Simulation summary

formula & system & theory & remark & result \\
\hline
cobalt disilicide (111)/1L α-In$_2$Se$_3$ (octahedral indium down) junction & - & r2SCAN+rVV10 with HSE06 band edges & the sheet didn't stay whole; this method failed a lab check: a barrier's change between two contacts, against spectra & n-SBH -0.385 eV; p-SBH 1.923 eV \\
iridium(111) in contact with magnesium carbonate (10−14) & - & r2SCAN+rVV10 with HSE06 band edges & - & n-SBH 3.44 eV \\
sodium(110) in contact with brookite-structured titanium dioxide (001) & - & r2SCAN+rVV10 & this method failed its lab check & ideal work of separation (W$_{sep}$) 1.13 J/m^2; work of adhesion (capped at twice the metal surface energy) 0.53 J/m^2; Young contact angle θ$_Y$ 0 deg \\
arsenic replacing silicon at the interface between HfSi$_2$(010) and Si(001) & 1.69 x 10^14 cm^-2 & DFT-r2SCAN & an idealized interface; this method failed its lab check & n-type Schottky barrier Φ$_{Bn}$ 0.10 eV; p-type SBH 0.68 eV \\
monoclinic magnesium metagermanate (11-1) covered by hexagonal lanthanum(0001) & - & r2SCAN+rVV10 with HSE06 band edges & this method failed a lab check: a barrier's change between two metals on one substrate & n-SBH 0.47 eV; p-SBH 4.12 eV \\
VZn$_3$–6H-SiC(0001) interface & - & r2SCAN with HSE06 band edges & this method failed its lab check & n-SBH 1.04 eV; p-SBH 1.87 eV \\
α2-Ti$_3$Al(0001)/tetragonal BaNb$_4$O$_6$(001) & - & r2SCAN+rVV10 & - & separation work 2.41 J/m^2; shortest film–substrate distance 2.04 Å; contact potential difference Φ(Ti$_3$Al) − Φ(BaNb$_4$O$_6$) 1.20 eV \\
tetragonal barium trisulfide (100)/tetragonal zinc fluoride (110) heterojunction & - & r2SCAN+rVV10 with HSE06 band edges & - & valence-band offset (BaS$_3$ minus ZnF$_2$) 3.50 eV; conduction-band offset (BaS$_3$ minus ZnF$_2$) -0.20 eV \\
kesterite Cu$_2$ZnGeTe$_4$(001)/skutterudite iridium triarsenide (100) & - & r2SCAN+rVV10 & - & separation work 1.23 J/m^2; shortest film–substrate distance 2.43 Å \\
rhombohedral gallium oxide (01-12)/monoclinic scandium niobate (010) heterojunction & - & r2SCAN+rVV10 with HSE06 band edges & - & valence-band offset (Ga$_2$O$_3$ minus ScNbO$_4$) 0.67 eV; conduction-band offset (Ga$_2$O$_3$ minus ScNbO$_4$) 0.17 eV \\
CdSe$_{0.5625}$S$_{0.4375}$/Zn$_{0.625}$Cd$_{0.375}$S$_{0.125}$Se$_{0.875}$ heterojunction, strained to InP (001) & - & HSE06+SOC & - & conduction-band offset (Zn0.625Cd0.375S0.125Se0.875 minus CdSe0.5625S0.4375) 0.391 eV; valence-band offset (CdSe0.5625S0.4375 minus Zn0.625Cd0.375S0.125Se0.875) -0.162 eV; theoretical bandgap of CdSe0.5625S0.4375 1.601 eV; theoretical bandgap of Zn$_{0.625}$Cd$_{0.375}$S$_{0.125}$Se$_{0.875}$ 1.830 eV \\
ScAg–aluminum nitride (000-1) interface & - & r2SCAN with HSE06 band edges & this method failed its lab check & n-SBH 1.53 eV; p-SBH 4.08 eV \\
P-3m1 CaCd2P2(0001) on R-3 BaSnF6(11-20) & - & r2SCAN+rVV10 & - & separation work 0.32 J/m^2; shortest film–substrate distance 2.47 Å; interface dipole Δ 0.06 eV \\
R-3m Bi(01-12) on R-3 Zn2SiO4(11-20) & - & r2SCAN+rVV10 & this method failed a lab check: work of separation & separation work 0.63 J/m^2 \\
alumina/crystalline Ti$_3$WC$_4$ interface, interfacial oxygen 4.5 nm⁻² & - & DFT-r2SCAN & a learned potential made the glass & vacuum work function of the separated metal slab 4.850 eV \\
rhombohedral alumina(11-23) covered by orthorhombic Ir$_2$Si(010) & - & r2SCAN+rVV10 with HSE06 band edges & this method failed a lab check: a barrier's change between two metals on one substrate & n-SBH 4.29 eV; p-SBH 3.90 eV \\